Crystal  Space group  System  Theory  Remark  Result
PdS6Br2  P-1  -  r2SCAN+rVV10  -  G$_{VRH}$ 11.66 GPa; VRH-averaged elastic modulus E 29.79 GPa; ν$_{VRH}$ 0.278
orthorhombic MnOBr  Pmmn, #59  -  BEEF-vdW  -  ΔE$_{f}$ -1.35 eV per atom
monoclinic C$_{2}$H$_{6}$Hg  P2$_{1}$/c, #14  -  HSE06+D3  doubtful  harmonic mean of the directional hole effective masses 2.301 m₀
trigonal Cr$_{2}$S$_{3}$Se  P3m1, #156  +0.5% biaxial strain in the (0001) plane  r2SCAN+D3(BJ)  -  length of lattice vector a 3.089 Å; unit-cell edge length c 12.33 Å; calculated density 4.550 g/cm3; mean distance to the closest neighbouring atom 2.305 Å; minimum first-shell distance around Cr 2.279 Å; longest Cr–X distance (X = first-shell neighbor) 2.398 Å